[r²SCAN] NbMn2 [#194], isolated Cu impurity (remark: it replaces Mn; with a chemical potential of -0.08 eV for the replaced atom): heat of solution from its element = 0.18 eV
[r²SCAN] Heusler Co2MnSi [#225], isolated Ca impurity (remark: it replaces Mn; with a chemical potential of -1.0 eV for the replaced atom): heat of solution from its element = 2.10 eV
[r²SCAN] ThRu2Si2 [#139], dilute B-on-Si substitution (remark: with a chemical potential of -1.94 eV for the replaced atom): heat of solution from its element = -0.45 eV
[r²SCAN] hexagonal ZrP [P63/mmc], dilute As solute (remark: it replaces P; with a chemical potential of -2.41 eV for the replaced atom): heat of solution from its element = -2.14 eV